With r2SCAN+rVV10, we obtain for SiAs4S8 (F-43m) a formation energy per atom of -0.23 eV per atom.